r2SCAN run on Y(SeO3)F in P2_1/c, for T = 300 K finished: frequency below which heat is carried in 100 nm grains (50%) = 63 cm-1, frequency below which heat is carried in 100 nm grains (90%) = 215 cm-1
r2SCAN run on scandium sesquiselenide in C2/m, for T = 300 K finished: frequency below which heat is carried in 100 nm grains (50%) = 64 cm-1, frequency below which heat is carried in 100 nm grains (90%) = 163 cm-1
r²SCAN+rVV10 run on Cs2Pd3Se4 in Fmmm, for T = 300 K finished: frequency below which heat is carried in 100 nm grains (50%) = 42 cm-1, frequency below which heat is carried in 100 nm grains (90%) = 109 cm-1
r2SCAN run on Ca2LuRuO6 in P2_1/c, for T = 600 K finished: frequency below which heat is carried in 100 nm grains (50%) = 68 cm-1, frequency below which heat is carried in 100 nm grains (90%) = 231 cm-1
r²SCAN+U run on NiSb2O6 in P42/mnm, at 300 K finished: frequency below which heat is carried in 100 nm grains (50%) = 120 cm-1, frequency below which heat is carried in 100 nm grains (90%) = 257 cm-1
r2SCAN run on changchengite (BiIrS), for T = 600 K finished: frequency below which heat is carried in 100 nm grains (50%) = 61 cm-1, frequency below which heat is carried in 100 nm grains (90%) = 98 cm-1
r2SCAN run on BaZrWO6 in P-31c, for T = 300 K finished: frequency below which heat is carried in 100 nm grains (50%) = 50 cm-1, frequency below which heat is carried in 100 nm grains (90%) = 214 cm-1
r2SCAN run on ZnAl2Se3S in P1, for T = 300 K finished: frequency below which heat is carried in 100 nm grains (50%) = 56 cm-1, frequency below which heat is carried in 100 nm grains (90%) = 111 cm-1
r2SCAN run on Sm2ThS5 in Pnma, for T = 600 K finished: frequency below which heat is carried in 100 nm grains (50%) = 39 cm-1, frequency below which heat is carried in 100 nm grains (90%) = 121 cm-1
r2SCAN run on pyrochlore Pt2In2O7, for T = 600 K finished: frequency below which heat is carried in 100 nm grains (50%) = 80 cm-1, frequency below which heat is carried in 100 nm grains (90%) = 203 cm-1
r²SCAN+U run on MgCoF4 in I4_1md, for T = 600 K finished: frequency below which heat is carried in 100 nm grains (50%) = 104 cm-1, frequency below which heat is carried in 100 nm grains (90%) = 275 cm-1
r²SCAN+rVV10 run on CaMn8S16 in P-3m1, for T = 600 K finished: frequency below which heat is carried in 100 nm grains (50%) = 83 cm-1, frequency below which heat is carried in 100 nm grains (90%) = 171 cm-1
r2SCAN run on BiB2O4F in P3_2, for T = 600 K finished: frequency below which heat is carried in 100 nm grains (50%) = 55 cm-1, frequency below which heat is carried in 100 nm grains (90%) = 636 cm-1
r2SCAN run on L21 Fe2NbAl, for T = 600 K finished: frequency below which heat is carried in 100 nm grains (50%) = 167 cm-1, frequency below which heat is carried in 100 nm grains (90%) = 283 cm-1
r2SCAN run on Ag2ZnSiS4 in Pmn2_1, for T = 300 K finished: frequency below which heat is carried in 100 nm grains (50%) = 35 cm-1, frequency below which heat is carried in 100 nm grains (90%) = 120 cm-1
r²SCAN+U run on chromium oxytrifluoride in P4_1, for T = 300 K finished: frequency below which heat is carried in 100 nm grains (50%) = 60 cm-1, frequency below which heat is carried in 100 nm grains (90%) = 334 cm-1